Simulation summary

r²SCAN gives RuOsSi4 (#64) a magnetic moment of 0.0 μB per atom.
r²SCAN+rVV10 predicts that a (102)-oriented surface of Ba2AsF (#122) (remark: about 0.6 eV less on a face of like energy) has a semilocal electron affinity χ = E_vac − E_C of 1.45 eV and an ionisation energy I at the semilocal level of 2.42 eV.